Simulation summary

MgZn3S4 (P-43m); r2SCAN with HSE06 band edges; Fermi-level limit for hole doping measured upward from the top of the valence band -0.04 eV; n-type pinning energy below the conduction band minimum 0.08 eV